{"compound": "Rh", "space_group": "Fm-3m", "system": "substrate-free layer, 0.19 nm thick, parallel to the (100) plane, 1-atomic-layer slab", "method": "RPBE on rescaled r2SCAN geometries", "remark": "this method missed its lab check on elements' work functions", "WF [eV]": 5.22}
{"compound": "adlayer of Cp on Ni/Si-terminated NiSi(111)", "system": "1.16 nm² of surface per periodic cell", "method": "rev-vdW-DF2", "remark": "the surface itself rearranges", "work function Φ at 3.5 nm⁻² [eV]": 3.84, "Δq_Bader per adsorbate (mean, negative for electron gain) at 3.5 nm⁻² [e]": -1.50, "work function Φ at 4.3 nm⁻² [eV]": 3.98, "Δq_Bader per adsorbate (mean, negative for electron gain) at 4.3 nm⁻² [e]": -1.10}